compound; system; theory; remark; Eth (thermochemical, 0 K) [eV]
gas-phase dissociative ionization e⁻ + GaMe2(NMe3) → GaMe(NMe3)⁺ + CH3 + 2 e⁻; -; r2SCAN-D4//ωB97X-D3(BJ); not checked against measurements; 7.91
gas-phase reaction e + TeBr(NH2) → Te(NH2) + Br⁺ + 2e; -; CCSD(T)//ωB97X-D3(BJ); not checked against measurements; 13.93
capture of a free electron by vapor-phase Ru(CO)2(PF3) with dissociation to Ru(CO)2⁻ + PF3; -; B2GP-PLYP-D3(BJ)//ωB97X-D3(BJ); not checked against measurements; 0.32
gas-phase dissociative electron attachment e⁻ + Si(O)HMe → Si(O)H + CH3⁻; -; B2GP-PLYP-D3(BJ)//ωB97X-D3(BJ); not checked against measurements; 3.56
gas-phase dissociative electron attachment e⁻ + Mo(CO)3(CNMe) → Mo(CO)2(CNMe)⁻ + CO; CNMe: methyl isocyanide; B2GP-PLYP-D3(BJ)//ωB97X-D3(BJ); not checked against measurements; 0.84
gas-phase dissociative electron attachment e⁻ + Zn(nPr) → Zn + nPr⁻; -; CCSD(T)//ωB97X-D3(BJ); not checked against measurements; 0.60
electron-impact cracking of HCOCl gas to CHCl⁺ + O + 2e⁻; -; r2SCAN-D4//ωB97X-D3(BJ); not checked against measurements; 16.87
TiF4⁻ + H2O⁺ ion-pair channel of gas-phase TiF4(OH2) under electron impact; -; B2GP-PLYP-D3(BJ)//ωB97X-D3(BJ); not checked against measurements; 11.32
electron-attachment-induced fragmentation of vapor-phase MgI2 into MgI⁻ and neutral I; -; PBE0-D3(BJ)//ωB97X-D3(BJ); not checked against measurements; 1.63
the gas-phase ion-pair formation e⁻ + SiCl2(OtBu) → SiCl2⁻ + OtBu⁺ (rearranged) + e⁻; -; B2GP-PLYP-D3(BJ)//ωB97X-D3(BJ); not checked against measurements; 7.88
the gas-phase dissociative ionization e⁻ + TiF4(thf) → TiF3(thf)⁺ + F + 2 e⁻; thf: tetrahydrofuran; r2SCAN-D4//ωB97X-D3(BJ); not checked against measurements; 12.07
electron-impact cracking of BHBr2 gas to BBr2⁺ + H + 2e⁻; -; B2GP-PLYP-D3(BJ)//ωB97X-D3(BJ); not checked against measurements; 11.39
electron-impact ion-pair formation from gas-phase BH2(OH2) giving BH(OH2)⁺ and H⁻; -; PBE0-D3(BJ)//ωB97X-D3(BJ); "not checked against measurements; the neutral has a lower form"; 9.76
the gas-phase dissociative ionization e⁻ + SF5Cl → SF5⁺ + Cl + 2 e⁻; -; CCSD(T)//ωB97X-D3(BJ); not checked against measurements; 12.07
gas-phase electron-impact dissociative ionization NiPr + e⁻ → CH3⁺ + CH3CHN + 2e⁻; parent molecule: isopropylnitrene; CCSD(T)//ωB97X-D3(BJ); not checked against measurements; 10.63
gas-phase reaction e + BrF2 → BrF + F⁺ + 2e; -; B2GP-PLYP-D3(BJ)//ωB97X-D3(BJ); not checked against measurements; 18.63